DFT results

When the (010) surface of Y2ScAu in Imm2 (7.6 Å film) is calculated with PET-OMAD-S (machine-learned potential), the surface energy γ is 0.89 J/m2. We ran SevenNet-0 (machine-learned potential) on the (10-10) surface of Ba1 O8 Ti1 V2 in P-3m1 (14.3 Å film) and found that its surface energy γ is 0.95 J/m2. When the (11-20) surface of O3 Pb1 Sn1 in R-3 (5.5 Å film) is calculated with DFT-HSE06, the surface energy γ is 0.61 J/m2. We ran DFT-r2SCAN on the (10-10) surface of Sc6PtTe2 in P-62m (13.4 Å film) and found that its surface energy γ is 0.84 J/m2. When the (1 0 1) surface of Cu2 Pt1 in I4_1/amd (10.9 Å film) is calculated with MEAM (force field), the surface energy γ is 1.98 J/m2. We ran DFT-PBEsol on the (1 1 0) surface of Ag1 Zn1 Zr4 in P4/mmm (6.9 Å film) and found that its surface energy γ is 1.83 J/m2. We ran DFT-PBEsol on the (1 0 0) surface of Ca1 F1 H1 O1 in Pmn2_1 (8.8 Å film) and found that its surface energy γ is 0.82 J/m2. We ran r2SCAN+D3(BJ) on the (1 0 0) surface of Al1 B1 P2 in Pmn2_1 (12.1 Å film) and found that its surface energy γ is 0.77 J/m2. When the (1 1 0) surface of In1 Mg1 Sc1 Zn1 in F-43m (21.6 Å film) is calculated with HISS (remark: doubtful: it includes the strain energy of another functional's geometry), the surface energy γ is 0.92 J/m2. When the (1 1 0) surface of La1 P1 Rh1 in I4_1md (4.3 Å film) is calculated with DFT-PBEsol, the surface energy γ is 1.23 J/m2. When the (1 0 0) surface of Ba1 O3 Rh1 Sr1 in C2/m (13.0 Å film) is calculated with DFT-HSE06 (remark: doubtful: it includes the strain energy of another functional's geometry), the surface energy γ is 0.55 J/m2. When the (1 1 0) surface of Fe1 Pt5 in P4/mmm (7.7 Å film) is calculated with SCAN+rVV10 (remark: doubtful: it includes the strain energy of another functional's geometry), the surface energy γ is 2.45 J/m2. When the (10-10) surface of Cr1 Ge1 Zr1 in P-62m (5.8 Å film) is calculated with DFT-HSE06 (remark: doubtful: it includes the strain energy of another functional's geometry), the surface energy γ is 2.23 J/m2. We ran DFT-r2SCAN on the (0 1 0) surface of Al1 In4 P2 Sb3 in Imm2 (4.4 Å film) and found that its surface energy γ is 0.45 J/m2. When the (11-20) surface of Cu3 Sr1 in R-3m (8.3 Å film) is calculated with MACE-MPA-0 (machine-learned potential), the surface energy γ is 0.83 J/m2. When the (1 1 0) surface of Cu1 Ga1 Hf1 Pd1 in F-43m (4.4 Å film) is calculated with DFT-HSE06 (remark: doubtful: it includes the strain energy of another functional's geometry), the surface energy γ is 1.57 J/m2. When the (11-20) surface of Al2 As1 B2 P3 in P3m1 (5.3 Å film) is calculated with PET-MAD-S 1.6 (machine-learned potential), the surface energy γ is 0.62 J/m2. When the (010) surface of La7Bi3N2 in Cmmm (12.7 Å film) is calculated with DFT-PBEsol, the surface energy γ is 0.35 J/m2. When the (110) surface of CoNiCuAl3 in P4mm (4.1 Å film) is calculated with DFT-r2SCAN (remark: doubtful: it includes the strain energy of another functional's geometry), the surface energy γ is 1.77 J/m2. We ran r2SCAN+D3(BJ)-ATM on the (0 0 1) surface of Ba1 O3 Ti1 in C2/c (8.9 Å film) and found that its surface energy γ is 0.81 J/m2. We ran DFT-r2SCAN on the (1 1 0) surface of Cu1 Mo1 in P4/mmm (9.1 Å film) and found that its surface energy γ is 2.59 J/m2. We ran DFT-HSE06 on the (11-20) surface of Mg2 P2 Sr1 in P-3m1 (8.6 Å film) and found that its surface energy γ is 0.92 J/m2. When the (1 1 0) surface of Al3 Zn1 in P4/mmm (4.0 Å film) is calculated with PET-OMat-S (machine-learned potential), the surface energy γ is 0.91 J/m2. We ran DFT-r2SCAN on the (1 1 0) surface of Hf3 Rh2 Zr1 in P4/mmm (9.2 Å film) and found that its surface energy γ is 1.69 J/m2. When the (10-10) surface of Ge1 Os1 Sc1 in P-62m (12.0 Å film) is calculated with DFT-HSE06 (remark: doubtful: it includes the strain energy of another functional's geometry), the surface energy γ is 2.36 J/m2. When the (1 0 0) surface of Cd4 Hg1 Te5 in I-4m2 (6.9 Å film) is calculated with r2SCAN+D3(BJ)-ATM (remark: doubtful: it includes the strain energy of another functional's geometry), the surface energy γ is 0.35 J/m2. When the (10-11) surface of Rh3 Sn4 in R-3m (10.5 Å film) is calculated with vdW-DF-C09 (remark: doubtful: it includes the strain energy of another functional's geometry), the surface energy γ is 1.28 J/m2. When the (1 0 0) surface of As1 Ga3 P2 in C2/m (11.8 Å film) is calculated with DFT-HSE06 (remark: doubtful: it includes the strain energy of another functional's geometry), the surface energy γ is 0.74 J/m2. When the (1 0 0) surface of Ga2 O1 Sc4 in I4/mmm (8.4 Å film) is calculated with DFT (LDA) (remark: doubtful: it includes the strain energy of another functional's geometry), the surface energy γ is 1.52 J/m2. When the (10-10) surface of Al3 Fe1 La3 Si2 in P-62m (18.3 Å film) is calculated with DFT-r2SCAN, the surface energy γ is 1.04 J/m2. When the (10-10) surface of Al1 O3 Si1 in P-31m (8.2 Å film) is calculated with SevenNet-l3i5 (machine-learned potential), the surface energy γ is 1.22 J/m2. When the (110) surface of Sr2Pd2Zn3 in C2/m (11.4 Å film) is calculated with DFT-HSE06 (remark: doubtful: it includes the strain energy of another functional's geometry), the surface energy γ is 0.92 J/m2.